PBEsol run on Cl3 Cu1 Fr1 (C2/c), neutral V_{Fr}, periodic cell with 30 atoms finished: net spin moment of the cell = 5.007 μB, largest spin moment on one atom = 0.443 μB
AK13 run on orthorhombic SnS (Pnma), Mo_{Sn}, 1 out of 16 finished: net spin moment of the cell = 1.999 μB, largest spin moment on one atom = 2.027 μB
BLYP run on Br6 K1 Na1 Te1 (P312), neutral Na_{i}, periodic cell with 27 atoms (remark: doubtful) finished: net spin moment of the cell = 0.002 μB, largest spin moment on one atom = 0.000 μB
r2SCAN+D3(BJ) run on epsilon-GaSe, B_{Se} (site 1 of 2), 1 out of 16 (remark: doubtful) finished: net spin moment of the cell = 1 μB
PBEsol run on Cs1 Sb1 Sn1 (P3m1), Te_{Sb}, 1 out of 9 (remark: doubtful) finished: net spin moment of the cell = 0.211 μB, largest spin moment on one atom = 0.015 μB
r2SCAN run on Ag3 As1 S4 (Pmn21), Se_{Ag} (site 2 of 2), 1 out of 12 finished: net spin moment of the cell = 1 μB, largest spin moment on one atom = 0.276 μB
r2SCAN run on Au3 O6 Sc1 (P-1), P_{O} (site 2 of 3), 8.33% P doping finished: net spin moment of the cell = 1 μB, largest spin moment on one atom = 0.426 μB
MVS run on InAl3P2As2 (Amm2), neutral As vacancy (next to 4 Al), 32-atom cell finished: net spin moment of the cell = 1.014 μB, largest spin moment on one atom = 0.081 μB
r2SCAN run on Mo1 O5 Pb2 (C2/m), H_{O} (site 3 of 4), 1 out of 20 finished: net spin moment of the cell = 1 μB
PBEsol run on NaRhSe2 (R-3m), neutral Rh-on-Se antisite, 28-atom cell finished: net spin moment of the cell = 1 μB, largest spin moment on one atom = 0.594 μB
r2SCAN+rVV10 run on Ni9 Ti1 Zn2 (P4/mmm), neutral V_{Zn}, periodic cell with 48 atoms (remark: doubtful) finished: net spin moment of the cell = 12.63 μB
PBEsol run on Mg1 O2 Zn1 (Cm), neutral V_{Mg} (site 1 of 3), periodic cell with 36 atoms finished: net spin moment of the cell = 2 μB, largest spin moment on one atom = 0.250 μB